First-principles data

Task: estimate the r2SCAN result for monoclinic CuGe2P3 (Cc).
Answer: modulus of rigidity 59.3 GPa, E 146 GPa, Poisson coefficient 0.23, ρ 4.37 g/cm³, bulk modulus (K) 90.3 GPa and AU 0.44
When CuGe2P3 (E1, F-43m) is measured, the bulk modulus is 86.7 GPa. When CuGe2P3 (phase not stated) is measured, the density is 4.318 g/cm³.

Task: estimate the r2SCAN result for tetragonal intermetallic VNi6Al (P4/mmm).
Answer: modulus of rigidity 116 GPa, E 297 GPa, Poisson coefficient 0.28, ρ 8.21 g/cm³, bulk modulus (K) 222 GPa and AU 0.70

Q: What does r2SCAN give for orthorhombic intermetallic Rh4IrZn (Pmmm)?
A: The modulus of rigidity is 123 GPa, the E is 319 GPa, the Poisson coefficient is 0.30, the ρ is 13.5 g/cm³, the bulk modulus (K) is 263 GPa and the AU is 0.46.

Task: estimate the r2SCAN result for orthorhombic intermetallic Zn6GaAl5 (Cmmm).
Answer: modulus of rigidity 27.4 GPa, E 74.3 GPa, Poisson coefficient 0.36, ρ 5.37 g/cm³, bulk modulus (K) 86.8 GPa and AU 2.6